## α-cristobalite SiO2(101) surface with 4.9 single silanol groups per nm², band of the bend of OH bonded to Si (the highest in wavenumber of 4 such; one mode per cell) at the reacting site after the step O-Ru(C5H5)* + HCOOH → O-Ru(O2CH)* + CpH (earlier: RuCp2 binds at O-H and loses Cp as CpH), cell covering 1.6 square nanometres
rev-vdW-DF2 results
remark: such values missed their lab check in r2SCAN+rVV10; the product may have lower forms
harmonic wavenumber: 1039 cm-1